First-principles data

According to DFT-LDA, the point defect Ir$_{\mathrm{Al}}$ in B8 AlP (6.25% Ir substitution) has an electronic DOS in a window of about ±0.4 eV centered on the Fermi energy of 0.156 states/eV per atom.
According to DFT (PBEsol), monoclinic SrMg$_2$Zn$_9$ intermetallic (C2/m) has an electronic DOS in a window of about ±0.4 eV centered on the Fermi energy of 0.295 states/eV per atom.
According to MVS, the point defect Sc$_{\mathrm{Mo}}$ in Cr3Si-type Mo$_3$Sn (site fraction 1/24) has an electronic DOS in a window of about ±0.4 eV centered on the Fermi energy of 0.534 states/eV per atom.
According to SOGGA11, Sr7CaRu4Ga4 (R3m) has an electronic DOS in a window of about ±0.4 eV centered on the Fermi energy of 0.690 states/eV per atom.
At the DFT-LDA level, beta-Ti3Au (Pm-3n) shows an electronic DOS in a window of about ±0.4 eV centered on the Fermi energy of 1.045 states/eV per atom.
At the AM05 level, the neutral point defect V$_{\mathrm{Mo}}$ (site 5 of 8) in triclinic ordered W$_{0.5}$Mo$_{4.5}$Ge$_2$Si (P1) (supercell size: 32 atoms) shows an electronic DOS in a window of about ±0.4 eV centered on the Fermi energy of 0.610 states/eV per atom.
According to HSE12s, the neutral point defect H$_{\mathrm{i}}$ in trigonal zirconium nitride Zr$_2$N (P$\bar{3}$m1) (supercell size: 27 atoms) has an electronic DOS in a window of about ±0.4 eV centered on the Fermi energy of 0.563 states/eV per atom.
According to DFT-LDA, a neutral In vacancy (next to 11 In and 1 Sr) in SrIn8 (I4/mmm) (27-atom cell) has an electronic DOS in a window of about ±0.4 eV centered on the Fermi energy of 0.448 states/eV per atom.
At the HSE03 level, the point defect Pb$_{\mathrm{Sn}}$ in rhombohedral SrIrZnSn intermetallic (R3m) (site fraction 1/8) shows an electronic DOS in a window of about ±0.4 eV centered on the Fermi energy of 0.369 states/eV per atom.
According to OFR2, trigonal ZrNi$_3$Zn$_2$ intermetallic (P$\bar{3}$m1) has an electronic DOS in a window of about ±0.4 eV centered on the Fermi energy of 0.635 states/eV per atom.
According to r²SCAN+SOC, the neutral point defect Ir$_{\mathrm{Mo}}$ in tetragonal Ti$_4$MoIr$_3$ intermetallic (I4/mmm) (supercell size: 32 atoms) has an electronic DOS in a window of about ±0.4 eV centered on the Fermi energy of 0.801 states/eV per atom.
According to DFT (PBEsol), the point defect Cl$_{\mathrm{Se}}$ (next to 1 Mg and 3 Sc) in rhombohedral magnesium yttrium scandium selenide MgYSc$_4$Se$_8$ (R3m) (site fraction 1/16) has an electronic DOS in a window of about ±0.4 eV centered on the Fermi energy of 0.535 states/eV per atom.
At the HSEsol level, cubic Mg$_2$RhAu intermetallic (Fm$\bar{3}$m) shows an electronic DOS in a window of about ±0.4 eV centered on the Fermi energy of 0.318 states/eV per atom.
At the DFT (PBEsol) level, rhombohedral scandium indium telluride ScInTe$_2$ (R3m) (remark: doubtful: the average over energy may be far from the value at the Fermi level itself, and can even change the other way) shows an electronic DOS in a window of about ±0.4 eV centered on the Fermi energy of 0.229 states/eV per atom.
According to mBEEF, MgPd2Cu (P4/mmm) has an electronic DOS in a window of about ±0.4 eV centered on the Fermi energy of 0.253 states/eV per atom.
At the r²SCAN+SOC level, B substituting for N (next to 6 Nb) in ZrNb3N4 (P-6m2) (1 in 16) shows an electronic DOS in a window of about ±0.4 eV centered on the Fermi energy of 0.322 states/eV per atom.
At the DFT-LDA level, Pt substituting for Pd in PdAu4Al (Amm2) (1 in 6) shows an electronic DOS in a window of about ±0.4 eV centered on the Fermi energy of 0.331 states/eV per atom.
At the OFR2 level, A15 Nb$_3$Rh shows an electronic DOS in a window of about ±0.4 eV centered on the Fermi energy of 0.888 states/eV per atom.
At the r²SCAN+rVV10 level, a neutral S vacancy (site 1 of 4) in Zr2NbMoS8 (Imm2) (24-atom cell) shows an electronic DOS in a window of about ±0.4 eV centered on the Fermi energy of 0.439 states/eV per atom.
At the rev-vdW-DF2 level, triclinic AuCu$_5$Sn$_5$Bi intermetallic (P1) shows an electronic DOS in a window of about ±0.4 eV centered on the Fermi energy of 0.376 states/eV per atom.
According to vdW-DF3-opt2, the neutral point defect N$_{\mathrm{i}}$ in tetragonal ScZr$_2$Al intermetallic (P4/mmm) (supercell size: 32 atoms) has an electronic DOS in a window of about ±0.4 eV centered on the Fermi energy of 0.934 states/eV per atom.
At the DFT (r2SCAN) level, Pb substituting for Ga in Zr3GaN2 (P63/mmc) (1 in 6) shows an electronic DOS in a window of about ±0.4 eV centered on the Fermi energy of 0.394 states/eV per atom.
According to DFT (r2SCAN), the point defect P$_{\mathrm{Si}}$ (site 5 of 5) in monoclinic CSi$_5$Sn$_6$ (Cm) (site fraction 1/15) has an electronic DOS in a window of about ±0.4 eV centered on the Fermi energy of 0.151 states/eV per atom.
At the MVS level, rhombohedral zirconium oxide Zr$_5$O$_8$ (R$\bar{3}$m) shows an electronic DOS in a window of about ±0.4 eV centered on the Fermi energy of 0.216 states/eV per atom.